DFT results

formula, case, method, remark, ferroelectric modulation of the electron barrier height (polarisation away from minus towards the electrode) [eV]
shorted metal-ferroelectric-metal structure of Pca2_1 ZrO2(001) with Mo(110) as top and bottom electrodes, "8 cation planes thick, bcc Mo strained to fit the film, abrupt single-domain model, polarization counted from cubic fluorite, with 1 O removed for each outermost cation at its top interface, at the top electrode", LDA on r2SCAN+rVV10 geometries, the same calculation in r2SCAN+rVV10 missed its lab check; a band edge may be pinned at the Fermi level; includes any change in the interface's bonding, 0.62